We ran MACE-MPA-0+D3(BJ) (machine-learned potential) on rhombohedral InAlO3 in R32, #155 and found that its C44 is 84.22 GPa, its Poisson's ratio (Voigt–Reuss–Hill average) is 0.300, its longitudinal sound velocity vl (polycrystalline) is 7.283 km/s, its transverse sound velocity vt of the polycrystalline aggregate is 3.892 km/s and its ΘD (elastic) is 588.3 K.
When trigonal MgCd2ZnS4 in P3m1, #156 is calculated with SevenNet-0+D3(BJ) (machine-learned potential), the C44 is 15.78 GPa, the Poisson's ratio (Voigt–Reuss–Hill average) is 0.362, the longitudinal sound velocity vl (polycrystalline) is 4.613 km/s, the transverse sound velocity vt of the polycrystalline aggregate is 2.145 km/s and the ΘD (elastic) is 252.9 K.
When trigonal HfTi2N3 in P-3m1, #164 is calculated with PET-MAD-S 1.6 (machine-learned potential), the C44 is 183.8 GPa, the Poisson's ratio (Voigt–Reuss–Hill average) is 0.239, the longitudinal sound velocity vl (polycrystalline) is 7.140 km/s, the transverse sound velocity vt of the polycrystalline aggregate is 4.180 km/s and the ΘD (elastic) is 634.6 K.
We ran MACE-MPA-0 (machine-learned potential) on Mn5Co4Pd in P4/m and found that its C44 is 121.9 GPa, its Poisson's ratio (Voigt–Reuss–Hill average) is 0.284, its longitudinal sound velocity vl (polycrystalline) is 5.893 km/s, its transverse sound velocity vt of the polycrystalline aggregate is 3.238 km/s and its ΘD (elastic) is 461.8 K.
When tetragonal HfZrO4 (HZO) in P-4m2, #115 is calculated with MACE-MPA-0+D3(BJ) (machine-learned potential), the C44 is 6.46 GPa and the Poisson's ratio (Voigt–Reuss–Hill average) is 0.383.
When rhombohedral HgPbO3 in R32, #155 is calculated with SevenNet-l3i5 (machine-learned potential), the C44 is 21.38 GPa, the Poisson's ratio (Voigt–Reuss–Hill average) is 0.406, the longitudinal sound velocity vl (polycrystalline) is 3.674 km/s, the transverse sound velocity vt of the polycrystalline aggregate is 1.458 km/s and the ΘD (elastic) is 198.2 K.
When Si5Ge3Sn2 in R3m is calculated with GFN1-xTB (tight binding), the C44 is 25.80 GPa, the Poisson's ratio (Voigt–Reuss–Hill average) is 0.311, the Vickers hardness (empirical model) is 4.692 GPa, the longitudinal sound velocity vl (polycrystalline) is 5.275 km/s, the transverse sound velocity vt of the polycrystalline aggregate is 2.763 km/s and the ΘD (elastic) is 317.6 K.
When tetragonal PdPtNi2 in P4mm, #99 is calculated with MACE-MPA-0 (machine-learned potential), the C44 is 107.0 GPa, the Poisson's ratio (Voigt–Reuss–Hill average) is 0.331, the longitudinal sound velocity vl (polycrystalline) is 4.887 km/s, the transverse sound velocity vt of the polycrystalline aggregate is 2.454 km/s and the ΘD (elastic) is 345.3 K.
We ran MACE-MPA-0 (machine-learned potential) on rhombohedral KLiBi2O6 in R3, #146 and found that its C44 is 37.27 GPa, its Poisson's ratio (Voigt–Reuss–Hill average) is 0.253, its longitudinal sound velocity vl (polycrystalline) is 4.164 km/s, its transverse sound velocity vt of the polycrystalline aggregate is 2.395 km/s and its ΘD (elastic) is 325.7 K.
When rhombohedral In2Ga3N5 in R3m, #160 is calculated with MACE-MPA-0 (machine-learned potential), the C44 is 50.54 GPa, the Poisson's ratio (Voigt–Reuss–Hill average) is 0.283, the Vickers hardness (empirical model) is 9.627 GPa, the longitudinal sound velocity vl (polycrystalline) is 5.778 km/s, the transverse sound velocity vt of the polycrystalline aggregate is 3.179 km/s and the ΘD (elastic) is 444.2 K.
Experimentally, Bi (R-3m) has a Poisson's ratio of 0.33 (isotropic). We ran GGA-PBEsol on simple cubic bismuth in Pm-3m, #221 and found that its C44 is 4.60 GPa and its Poisson's ratio (Voigt–Reuss–Hill average) is 0.351.
When B2 ZrZn is calculated with optB88-vdW, the C44 is 62.75 GPa, the Poisson's ratio (Voigt–Reuss–Hill average) is 0.337, the longitudinal sound velocity vl (polycrystalline) is 4.779 km/s, the transverse sound velocity vt of the polycrystalline aggregate is 2.372 km/s and the ΘD (elastic) is 298.4 K.
We ran GGA-PBEsol on Zn3Hg3Se2Te4 in P3m1 (remark: doubtful) and found that its C44 is 15.92 GPa, its Poisson's ratio (Voigt–Reuss–Hill average) is 0.358, its longitudinal sound velocity vl (polycrystalline) is 3.103 km/s, its transverse sound velocity vt of the polycrystalline aggregate is 1.458 km/s and its ΘD (elastic) is 158.7 K.
When rhombohedral Al5PAs4 in R3m, #160 is calculated with PET-OMat-S (machine-learned potential), the C44 is 36.33 GPa, the Poisson's ratio (Voigt–Reuss–Hill average) is 0.255, the Vickers hardness (empirical model) is 6.188 GPa, the longitudinal sound velocity vl (polycrystalline) is 6.088 km/s, the transverse sound velocity vt of the polycrystalline aggregate is 3.491 km/s and the ΘD (elastic) is 406.0 K.
We ran GGA-PBE on trigonal InGaSb2 in P3m1, #156 (remark: doubtful) and found that its C44 is 18.49 GPa, its Poisson's ratio (Voigt–Reuss–Hill average) is 0.256, its Vickers hardness (empirical model) is 3.386 GPa, its longitudinal sound velocity vl (polycrystalline) is 3.574 km/s, its transverse sound velocity vt of the polycrystalline aggregate is 2.046 km/s and its ΘD (elastic) is 210.6 K.
Experiment gives Ru (P63/mmc) a Debye temperature of 600 K (0 K). Experiment gives Ru (hcp, P63/mmc) a Poisson's ratio of 0.25, a longitudinal speed of sound of 6530 m/s, or 6.53 km/s (293 K) and a transverse speed of sound of 3740 m/s. When face-centered cubic ruthenium metal is calculated with GGA-PBEsol, the C44 is 263.7 GPa, the Poisson's ratio (Voigt–Reuss–Hill average) is 0.253, the longitudinal sound velocity vl (polycrystalline) is 6.943 km/s, the transverse sound velocity vt of the polycrystalline aggregate is 3.994 km/s and the ΘD (elastic) is 556.3 K.